DFT results

ScMgRhSn (311) surface in F-43m, No. 216 / r²SCAN (remark: may be polar) / surface energy 1.04 J/m2